Calculated properties

crystal, symmetry, theory, result
TlInS2-III, -, r²SCAN, "root-mean-square displacement of thallium along the c axis at 298 K 0.196 Å; u_rms,⊥c(Tl, 298 K) 0.152 Å; root-mean-square displacement of indium along the c axis at 298 K 0.147 Å; u_rms,⊥c(In, 298 K) 0.096 Å; root-mean-square displacement of sulfur along the c axis at 298 K 0.133 Å; u_rms,⊥c(S, 298 K) 0.112 Å"
SnSiO3, "P2/c, No. 13", r²SCAN, "O a-axis RMS displacement at 298 K 0.110 Å; RMS atomic displacement (O, b axis, 298 K) 0.102 Å; root-mean-square displacement of oxygen along the c axis at 298 K 0.109 Å"
corundum-type Mg4Ta2O9, "P-3c1, No. 165", r²SCAN, "root-mean-square displacement of magnesium along the c axis at 298 K 0.076 Å; u_rms,⊥c(Mg, 298 K) 0.070 Å; root-mean-square displacement of tantalum along the c axis at 298 K 0.051 Å; u_rms,⊥c(Ta, 298 K) 0.058 Å; root-mean-square displacement of oxygen along the c axis at 298 K 0.074 Å; u_rms,⊥c(O, 298 K) 0.070 Å"
CaIr2O6, "Pnma, No. 62", r²SCAN, "O a-axis RMS displacement at 298 K 0.077 Å; RMS atomic displacement (O, b axis, 298 K) 0.073 Å; root-mean-square displacement of oxygen along the c axis at 298 K 0.075 Å"
Sr2Cu(HSeO3)2(SeO3)2, "P-1, No. 2", r²SCAN, "H a-axis RMS displacement at 298 K 0.160 Å; RMS atomic displacement (H, b axis, 298 K) 0.164 Å; root-mean-square displacement of hydrogen along the c axis at 298 K 0.199 Å; Se a-axis RMS displacement at 298 K 0.098 Å; RMS atomic displacement (Se, b axis, 298 K) 0.101 Å; root-mean-square displacement of selenium along the c axis at 298 K 0.104 Å"
Dy3CuSiS7, "P6_3, No. 173", r²SCAN, "root-mean-square displacement of sulfur along the c axis at 298 K 0.088 Å; u_rms,⊥c(S, 298 K) 0.083 Å"
RbCrCl3, C2/c, r²SCAN+U+rVV10, "Rb a-axis RMS displacement at 298 K 0.178 Å; RMS atomic displacement (Rb, b axis, 298 K) 0.170 Å; root-mean-square displacement of rubidium along the c axis at 298 K 0.218 Å; Cr a-axis RMS displacement at 298 K 0.137 Å; RMS atomic displacement (Cr, b axis, 298 K) 0.140 Å; root-mean-square displacement of chromium along the c axis at 298 K 0.137 Å"
K3NaW2O8, "C2/c, No. 15", r²SCAN, "K a-axis RMS displacement at 298 K 0.178 Å; RMS atomic displacement (K, b axis, 298 K) 0.156 Å; root-mean-square displacement of potassium along the c axis at 298 K 0.135 Å; Na a-axis RMS displacement at 298 K 0.122 Å; RMS atomic displacement (Na, b axis, 298 K) 0.127 Å; root-mean-square displacement of sodium along the c axis at 298 K 0.130 Å"
MgMnO(PO4), "Cc, No. 9", r²SCAN+U, "Mg a-axis RMS displacement at 298 K 0.093 Å; RMS atomic displacement (Mg, b axis, 298 K) 0.074 Å; root-mean-square displacement of magnesium along the c axis at 298 K 0.103 Å; Mn a-axis RMS displacement at 298 K 0.065 Å; RMS atomic displacement (Mn, b axis, 298 K) 0.074 Å; root-mean-square displacement of manganese along the c axis at 298 K 0.061 Å"
florenskyite (TiFeP), -, r²SCAN, "P a-axis RMS displacement at 298 K 0.062 Å; RMS atomic displacement (P, b axis, 298 K) 0.060 Å; root-mean-square displacement of phosphorus along the c axis at 298 K 0.066 Å"
La2ZnRhO6, P21/c, r²SCAN, "La a-axis RMS displacement at 298 K 0.077 Å; RMS atomic displacement (La, b axis, 298 K) 0.078 Å; root-mean-square displacement of lanthanum along the c axis at 298 K 0.075 Å; Zn a-axis RMS displacement at 298 K 0.076 Å; RMS atomic displacement (Zn, b axis, 298 K) 0.074 Å; root-mean-square displacement of zinc along the c axis at 298 K 0.072 Å"
Sr2TmSbO6, "P2_1/c, No. 14", r²SCAN, "Sb a-axis RMS displacement at 298 K 0.051 Å; RMS atomic displacement (Sb, b axis, 298 K) 0.051 Å; root-mean-square displacement of antimony along the c axis at 298 K 0.050 Å; O a-axis RMS displacement at 298 K 0.086 Å; RMS atomic displacement (O, b axis, 298 K) 0.090 Å; root-mean-square displacement of oxygen along the c axis at 298 K 0.087 Å"